When KVO₂(SO₄)·3H₂O(001) surface [P2₁] is calculated with r2SCAN+rVV10, the semilocal electron affinity is 4.38 eV and the semilocal ionisation energy is 7.65 eV. We ran r2SCAN+rVV10 on a (001)-oriented surface of tolbachite (cupric chloride) [C2/m] and found that its semilocal electron affinity is 6.19 eV and its semilocal ionisation energy is 7.32 eV. We ran r2SCAN+rVV10 on Bi₂O₇Se(010) surface [P2₁/c] and found that its semilocal electron affinity is 6.64 eV and its semilocal ionisation energy is 7.73 eV. We ran r2SCAN+rVV10 on AlGaCu₂Se₂S₂(111̄) surface [C2] and found that its semilocal electron affinity is 4.01 eV and its semilocal ionisation energy is 5.38 eV. Experimentally, the (110) surface of InAs (F-43m) has an electron affinity of 4.9 eV (single crystal, (110) face, photoelectric threshold minus gap) and an ionisation energy of 5.31 eV (single crystal, (110) face, 2.5e+15 carriers per cm³, 300 K, photoelectric emission). When the (110) surface of zinc-blende InAs [F-43m] is calculated with r2SCAN+rVV10, the semilocal electron affinity is 4.75 eV and the semilocal ionisation energy is 5.03 eV. We ran r2SCAN+rVV10 on the (100) surface of NbVO5 [Pnma] and found that its semilocal electron affinity is 6.35 eV and its semilocal ionisation energy is 8.68 eV. We ran r2SCAN+rVV10 on Ga₃Al₂O₁₀As(010) surface [Pmn2₁] and found that its semilocal electron affinity is 5.19 eV and its semilocal ionisation energy is 9.00 eV. We ran DFT (r2SCAN) on monoclinic lanthanum niobate(010) surface and found that its semilocal electron affinity is 2.83 eV and its semilocal ionisation energy is 7.15 eV. When I-copper tungsten sulfide(001) surface [I4̄2m] is calculated with r2SCAN+rVV10, the semilocal electron affinity is 4.23 eV and the semilocal ionisation energy is 5.85 eV. We ran r2SCAN+rVV10 on GeAs₂O₇(110) surface [Pnn2] and found that its semilocal electron affinity is 6.91 eV and its semilocal ionisation energy is 10.33 eV. When TlGeAsO₆(112̄1) surface [P321] is calculated with r2SCAN+rVV10, the semilocal electron affinity is 6.71 eV and the semilocal ionisation energy is 7.95 eV. We ran r2SCAN+rVV10 on LaRbSi₂Te₂O₁₂(0001) surface [P3̄] and found that its semilocal electron affinity is 0.92 eV and its semilocal ionisation energy is 5.20 eV. We ran r2SCAN+rVV10 on MgCs₂GeTe₂Se₂(100) surface [C2] (remark: a learned potential puts a cut that couldn't be used 0.07 J/m² lower) and found that its semilocal electron affinity is 3.01 eV and its semilocal ionisation energy is 4.96 eV. We ran r2SCAN+rVV10 on Sr₇Na₂O₈(011̄2) surface [R3̄m] (remark: from the mean of two faces 0.9 eV apart) and found that its semilocal electron affinity is -0.23 eV and its semilocal ionisation energy is 3.67 eV. We ran r2SCAN+rVV10 on samarium(III) bromide(010) surface [Cmcm] (remark: 4f levels left out) and found that its semilocal electron affinity is 4.03 eV and its semilocal ionisation energy is 7.06 eV. We ran r2SCAN+rVV10 on Cd₇PbCl₁₂F₆(0001) surface [P312] and found that its semilocal electron affinity is 6.07 eV and its semilocal ionisation energy is 8.35 eV. When Na₂Th₈C₅N₁₈(0001) surface [R3̄m] is calculated with DFT (r2SCAN), the semilocal electron affinity is -0.16 eV and the semilocal ionisation energy is 2.00 eV. When Sr₄BaO₅(112̄20) surface [P6₃/mmc] is calculated with r2SCAN+rVV10, the semilocal electron affinity is 0.35 eV and the semilocal ionisation energy is 3.87 eV. We ran r2SCAN+rVV10 on post-aragonite strontium carbonate(121) surface (remark: a learned potential puts a cut that couldn't be used 0.23 J/m² lower) and found that its semilocal electron affinity is 0.76 eV and its semilocal ionisation energy is 6.05 eV. We ran DFT (r2SCAN) on PaLaO₄(111) surface [P4/mmm] and found that its semilocal electron affinity is 3.51 eV and its semilocal ionisation energy is 6.19 eV. We ran r2SCAN+rVV10 on the (210) surface of NaCaSb [Pnma] (remark: about 1.1 eV less on a face of like energy) and found that its semilocal electron affinity is 2.61 eV and its semilocal ionisation energy is 4.10 eV. We ran r2SCAN+rVV10 on ReSb₅O₂₈S₄(0001) surface [R3] (remark: from the mean of two unlike faces) and found that its semilocal electron affinity is 7.64 eV and its semilocal ionisation energy is 9.59 eV. When the (01-11) surface of Dy2O2(CN2) [P-3m1] is calculated with DFT (r2SCAN) (remark: 4f levels left out), the semilocal electron affinity is 1.54 eV and the semilocal ionisation energy is 5.89 eV. When W₂KO₄F₅(001) surface [C2/c] is calculated with r2SCAN+rVV10, the semilocal electron affinity is 6.02 eV and the semilocal ionisation energy is 9.34 eV.